Task: estimate the LDA result for P21/c monoclinic Hf₀.₅Zr₀.₅O₂ with cation-site Al (12.5%) and anion-site F (6.25%) (unstressed, disorder represented by a single Hf₁₄Zr₁₄Al₄O₆₀F₄ quasirandom cell) (remark: not checked against measurements; a more distorted form of the stress-free polar phase is lower).
Answer: energy relative to the polar orthorhombic Pca2_1 phase -47.1 meV per formula unit

Q: What does r2SCAN give for monoclinic Hf₀.₅Zr₀.₅O₂ of space group P21/c doped with Y (6.25% of cation sites) and Ge (3.12% of cation sites), compensated by vacancies on 1.56% of O sites (unstressed, disorder represented by a single Zr₁₅Hf₁₄Y₂GeO₆₃ quasirandom cell) (remark: not checked against measurements)?
A: The energy relative to the polar orthorhombic Pca2_1 phase is -42.6 meV per formula unit.

Task: estimate the r2SCAN result for antipolar Pbca-Hf₀.₅Zr₀.₅O₂ with 6.25% of the host cations replaced by cadmium and 3.12% of the oxygen sites left vacant to compensate (unstressed, disorder represented by a single Hf₁₅Zr₁₅Cd₂O₆₂ quasirandom cell) (remark: not checked against measurements).
Answer: energy relative to the polar orthorhombic Pca2_1 phase -16.5 meV per formula unit

Q: What does r2SCAN+rVV10 give for Mn-doped m-ZrO₂ (P21/c), 6.25 cat% Mn, with 3.12% compensating O vacancies (unstressed, disorder represented by a single Zr₃₀Mn₂O₆₂ quasirandom cell) (remark: not checked against measurements)?
A: The energy relative to the polar orthorhombic Pca2_1 phase is -34.8 meV per formula unit.

Q: What does PBEsol give for P21/c ZrO₂ with 12.5% of the cations replaced by Sc and 12.5% by Nb (unstressed, disorder represented by a single Zr₂₄Sc₄Nb₄O₆₄ quasirandom cell) (remark: not checked against measurements)?
A: The energy relative to the polar orthorhombic Pca2_1 phase is -53.4 meV per formula unit.

Q: What does PBEsol give for ZrO₂ + 12.5 at.% Te (cation basis), orthorhombic Pbca, antipolar (unstressed, disorder represented by a single Zr₂₈Te₄O₆₄ quasirandom cell) (remark: not checked against measurements)?
A: The energy relative to the polar orthorhombic Pca2_1 phase is 7.2 meV per formula unit.

Task: estimate the PBEsol result for antipolar orthorhombic (Pbca) ZrO2 with uncompensated vacancies on 6.25% of the O sites (stress-free, Zr32O60 cell) (remark: not checked against measurements).
Answer: energy relative to the polar orthorhombic Pca2_1 phase -16.9 meV per formula unit

Task: estimate the r2SCAN+rVV10 result for Al-doped, O-deficient tetragonal Hf₀.₅Zr₀.₅O₂ (P42/nmc) with Al on 18.8% of cation sites and compensating vacancies on 4.69% of O sites (unstressed, disorder represented by a single Hf₁₃Zr₁₃Al₆O₆₁ quasirandom cell) (remark: this method missed its lab check; the tetragonal cell is distorted, and is tetragonal only on average).
Answer: energy relative to the polar orthorhombic Pca2_1 phase -72.4 meV per formula unit

Task: estimate the PBEsol result for antipolar orthorhombic (Pbca) Hf0.5Zr0.5O2 with Co on 6.25% of the cation sites and compensating vacancies on 3.12% of the O sites (stress-free, one quasi-random Hf15Zr15Co2O62 cell) (remark: not checked against measurements).
Answer: energy relative to the polar orthorhombic Pca2_1 phase -11.6 meV per formula unit

Q: What does LDA give for La-doped m-Hf₀.₅Zr₀.₅O₂ (P21/c), 6.25 cat% La, with 1.56% compensating O vacancies (unstressed, disorder represented by a single Hf₁₅Zr₁₅La₂O₆₃ quasirandom cell) (remark: not checked against measurements)?
A: The energy relative to the polar orthorhombic Pca2_1 phase is -16.0 meV per formula unit.

Task: estimate the HSE06 on r2SCAN+rVV10 geometries result for monoclinic (P21/c) Hf0.25Zr0.75O2 (stress-free, one quasi-random Zr24Hf8O64 cell) (remark: not checked against measurements).
Answer: energy relative to the polar orthorhombic Pca2_1 phase -63.9 meV per formula unit

Q: What does r2SCAN+rVV10 give for Ga-doped m-ZrO₂ (P21/c), 6.25 cat% Ga, with 1.56% compensating O vacancies (unstressed, disorder represented by a single Zr₃₀Ga₂O₆₃ quasirandom cell) (remark: not checked against measurements)?
A: The energy relative to the polar orthorhombic Pca2_1 phase is -27.7 meV per formula unit.

Task: estimate the LDA result for HfO₂, tetragonal, S.G. P42/nmc, cation sites 12.5% Al and 12.5% Ta (unstressed, disorder represented by a single Hf₂₄Al₄Ta₄O₆₄ quasirandom cell) (remark: the same calculation in r2SCAN+rVV10 missed its lab check; the tetragonal cell is distorted, and is tetragonal only on average).
Answer: energy relative to the polar orthorhombic Pca2_1 phase 2.9 meV per formula unit

Q: What does LDA give for P21/c-phase ZrO₂ with 6.25% Ce on cation sites, the dopants filling adjacent cation planes in turn, with the plane normal along the polar phase's b axis (σ = 0, Zr₃₀Ce₂O₆₄ supercell) (remark: not checked against measurements)?
A: The energy relative to the polar orthorhombic Pca2_1 phase is -26.1 meV per formula unit.

Task: estimate the r2SCAN result for antipolar orthorhombic (Pbca) Hf0.5Zr0.5O2 with Fe on 12.5% of the cation sites and compensating vacancies on 3.12% of the O sites (stress-free, one quasi-random Hf14Zr14Fe4O62 cell) (remark: not checked against measurements).
Answer: energy relative to the polar orthorhombic Pca2_1 phase 4.4 meV per formula unit

Task: estimate the HSE06 on r2SCAN+rVV10 geometries result for monoclinic Hf₀.₅Zr₀.₅O₂ of space group P21/c doped with La (6.25% of cation sites) and Ga (6.25% of cation sites), compensated by vacancies on 3.12% of O sites (unstressed, disorder represented by a single Hf₁₄Zr₁₄La₂Ga₂O₆₂ quasirandom cell) (remark: not checked against measurements).
Answer: energy relative to the polar orthorhombic Pca2_1 phase -42.0 meV per formula unit